At the HSE06 ΔSCF on r2SCAN+rVV10 geometries level, a surface Zn atom (bonded to 3 O, and to N of the adsorbate; 1.1 Å below the adsorbate-free surface's top heavy atom; one of 2 alike) beside intact adsorbed Hf(NMe2)4 on hydroxylated wurtzite ZnO(0001) (5.6 bridging OH/nm²) (coverage = 0.92/nm2) (remark: its lab check passed, but had no case like this; the slab has an unscreened polarization field; the slab's own field lowers the top's lines by roughly 0.2 eV against the substrate's; a bond of the surface opens) shows an E_B(Zn 2p3/2) − E_B(substrate Zn 2p3/2) of 0.11 eV.

At the r2SCAN+rVV10 level, an N atom (in C4H13N2Si; bonded to 2 C and Si; accepting an H bond from N; one of 2 alike) of the adsorbed product of the step N-H* + SiH(NMe2)3 → N-SiH(NMe2)2* + HNMe2 on NH-terminated TiN(111) (1 ML of NH on the sites of the next N layer) (coverage = 1.08/nm2) (remark: an idealized termination; the product may have lower forms) shows a d(N–C) of 1.45 Å, a d(N–Si) of 1.76 Å, a d(H···A) of the H-bond accepted from N of 2.30 Å and a height z (z = 0 at the top heavy atom of the adsorbate-free surface) of 2.6 Å.